DFT results

InGa2Al3P6 (space group P-4m2), at 0.5 GPa / DFT-PBEsol / volume per atom 21.0 Å^3/atom
WTaGeSi3 (space group P4mm, No. 99), -0.8% biaxial strain in the (100) plane / PET-MAD-S 1.6 (machine-learned potential) / volume per atom 14.1 Å^3/atom